β-GaSe [P6$_{3}$/mmc], neutral selenium vacancy / r2SCAN+rVV10 / change in net magnetic moment per vacancy 0.00 μB
defect chalcopyrite ZnAl$_{2}$Se$_{4}$, neutral aluminum vacancy / r2SCAN meta-GGA / change in net magnetic moment per vacancy 1 μB